Task: estimate the PBEsol result for PtSbSe in Pmn2_1.
Answer: density of states within about 0.2 eV of the Fermi energy 0.496 states/eV per atom, Hill-averaged shear modulus G_H 32.42 GPa, polycrystalline Young's modulus (Hill) 88.79 GPa, Drude plasma energy ħω_p averaged over directions 4.377 eV, bulk resistivity × MFP, directional mean 15.34 10⁻¹⁶ Ω m² and polycrystalline Poisson's ratio ν (Hill average) 0.369

Task: estimate the r²SCAN+SOC result for alpha-Ta2C (-0.8% biaxial strain in the (11-20) plane).
Answer: density of states within about 0.2 eV of the Fermi energy 0.203 states/eV per atom, energy difference ΔE with respect to the unstrained lattice 3.141 meV per atom and direction-averaged in-plane stress σ_ip (positive for tension) -4.577 GPa

Task: estimate the mBEEF result for Y4ZnSi3 in P4/mmm.
Answer: density of states within about 0.2 eV of the Fermi energy 0.721 states/eV per atom

Task: estimate the r²SCAN+SOC result for MoIrSi in Imma.
Answer: density of states within about 0.2 eV of the Fermi energy 0.522 states/eV per atom

Task: estimate the r²SCAN result for TaW3Nb2 in Cmm2 (on the lattice of TaW3Mo2).
Answer: density of states within about 0.2 eV of the Fermi energy 0.635 states/eV per atom, Drude plasma energy ħω_p averaged over directions 6.966 eV and bulk resistivity × MFP, directional mean 7.497 10⁻¹⁶ Ω m²

Q: What does HSE06 give for Nb2W5 in R-3m?
A: The density of states within about 0.2 eV of the Fermi energy is 0.321 states/eV per atom.

Task: estimate the rVV10 result for 1T-TaS2 (+2.4% uniaxial strain along [11-20]).
Answer: density of states within about 0.2 eV of the Fermi energy 0.576 states/eV per atom, mean carrier speed at the Fermi energy 4.753 10⁵ m/s, energy difference ΔE with respect to the unstrained lattice 4.885 meV per atom and uniaxial stress (+ tensile, − compressive) 3.147 GPa

Task: estimate the HSEsol result for Zr3In2Zn in P4/mmm.
Answer: density of states within about 0.2 eV of the Fermi energy 0.510 states/eV per atom

Task: estimate the LDA result for SrMg2La in P4/mmm.
Answer: density of states within about 0.2 eV of the Fermi energy 0.901 states/eV per atom

Task: estimate the PBEsol result for CaScAu2Ga2 in P-3m1.
Answer: density of states within about 0.2 eV of the Fermi energy 0.401 states/eV per atom

Task: estimate the PBEsol result for HfPtAgCu in I-4m2.
Answer: density of states within about 0.2 eV of the Fermi energy 0.476 states/eV per atom, mean carrier speed at the Fermi energy 3.074 10⁵ m/s, Hill-averaged shear modulus G_H 49.71 GPa, polycrystalline Young's modulus (Hill) 136.4 GPa, c11 207.1 GPa and c12 156.6 GPa

Q: What does PBEsol give for ordered MoAs0.5P0.5 in Pmc2_1?
A: The density of states within about 0.2 eV of the Fermi energy is 0.553 states/eV per atom, the Hill-averaged shear modulus G_H is 105.1 GPa, the polycrystalline Young's modulus (Hill) is 269.0 GPa, the polycrystalline Poisson's ratio ν (Hill average) is 0.279, the longitudinal wave velocity of the polycrystalline aggregate is 6.460 km/s and the shear sound speed (polycrystalline) is 3.575 km/s.

Q: What does HISS give for Y2IrSi in Amm2 (+2% uniaxial strain along [001], other dimensions held)?
A: The density of states within about 0.2 eV of the Fermi energy is 0.427 states/eV per atom, the mean carrier speed at the Fermi energy is 4.090 10⁵ m/s, the energy difference ΔE with respect to the unstrained lattice is 3.624 meV per atom and the uniaxial stress (+ tensile, − compressive) is 2.558 GPa.

Task: estimate the SCAN result for Al2Ni3As in R-3m (on the lattice of Mg2Ni3As) (remark: doubtful: the average over energy may be far from the value at the Fermi level itself, and can even change the other way).
Answer: density of states within about 0.2 eV of the Fermi energy 0.519 states/eV per atom

Q: What does PBEsol give for CoAlSi in P21/m?
A: The density of states within about 0.2 eV of the Fermi energy is 0.483 states/eV per atom, the Hill-averaged shear modulus G_H is 84.05 GPa, the polycrystalline Young's modulus (Hill) is 213.2 GPa, the Drude plasma energy ħω_p averaged over directions is 4.342 eV, the bulk resistivity × MFP, directional mean is 12.04 10⁻¹⁶ Ω m² and the polycrystalline Poisson's ratio ν (Hill average) is 0.268.

Task: estimate the rev-vdW-DF2 result for ZnIn2 in Cmmm (on the lattice of MgIn2).
Answer: density of states within about 0.2 eV of the Fermi energy 0.435 states/eV per atom

Q: What does AM05 give for Ni2WCu in P4/mmm?
A: The density of states within about 0.2 eV of the Fermi energy is 0.568 states/eV per atom and the mean carrier speed at the Fermi energy is 4.142 10⁵ m/s.

Q: What does MS2 give for ordered Hf2CSi0.5Sn0.5 in P-6m2?
A: The density of states within about 0.2 eV of the Fermi energy is 0.307 states/eV per atom.

Task: estimate the r²SCAN result for ScHfZr2 in Cmmm.
Answer: density of states within about 0.2 eV of the Fermi energy 1.429 states/eV per atom, mean carrier speed at the Fermi energy 3.218 10⁵ m/s, Drude plasma energy ħω_p averaged over directions 4.618 eV and bulk resistivity × MFP, directional mean 8.657 10⁻¹⁶ Ω m²

Task: estimate the r²SCAN+SOC result for Ti2Ru3Al in P4/mmm (+2.4% biaxial strain in the (001) plane).
Answer: density of states within about 0.2 eV of the Fermi energy 0.446 states/eV per atom, energy difference ΔE with respect to the unstrained lattice 22.41 meV per atom and direction-averaged in-plane stress σ_ip (positive for tension) 10.28 GPa

Q: What does PBEsol give for NiAu2Ga in Pmmm?
A: The density of states within about 0.2 eV of the Fermi energy is 0.587 states/eV per atom and the mean carrier speed at the Fermi energy is 5.120 10⁵ m/s.

Task: estimate the r²SCAN-L result for ReNi2 in Cmcm.
Answer: density of states within about 0.2 eV of the Fermi energy 0.769 states/eV per atom

Q: What does r²SCAN give for TiRuW2N4 in Amm2?
A: The density of states within about 0.2 eV of the Fermi energy is 0.422 states/eV per atom.

Q: What does PBEsol give for Rb2PdAgF6 in Fm-3m (remark: doubtful: a missing or small moment may come from starting with too little spin, or none)?
A: The density of states within about 0.2 eV of the Fermi energy is 0.373 states/eV per atom.

Task: estimate the SCAN+rVV10 result for Mg2PbGeBi4 in I-4.
Answer: density of states within about 0.2 eV of the Fermi energy 0.080 states/eV per atom

Q: What does r²SCAN give for La3YAs4 in Cmmm?
A: The density of states within about 0.2 eV of the Fermi energy is 0.043 states/eV per atom.

Q: What does LDA give for LaTiPt2Zn in I-4m2 (+2.25% biaxial strain in the (100) plane, other dimensions held)?
A: The density of states within about 0.2 eV of the Fermi energy is 1.149 states/eV per atom.

Task: estimate the WC+SOC result for MgTiCu2Ga2 in P-3m1.
Answer: density of states within about 0.2 eV of the Fermi energy 0.337 states/eV per atom

Task: estimate the TM result for ScPdAu4 in C2/m.
Answer: density of states within about 0.2 eV of the Fermi energy 0.433 states/eV per atom

Q: What does SG4 give for NiAlGe in P4/nmm?
A: The density of states within about 0.2 eV of the Fermi energy is 0.347 states/eV per atom.

Q: What does r²SCAN+rVV10 give for TiWTaC3 in P3m1?
A: The density of states within about 0.2 eV of the Fermi energy is 0.345 states/eV per atom.

Q: What does HSE06 give for Y2CuAl in Fm-3m?
A: The density of states within about 0.2 eV of the Fermi energy is 0.522 states/eV per atom, the mean carrier speed at the Fermi energy is 3.652 10⁵ m/s, the Hill-averaged shear modulus G_H is 39.24 GPa, the polycrystalline Young's modulus (Hill) is 98.40 GPa, the c11 is 105.2 GPa and the c12 is 47.24 GPa.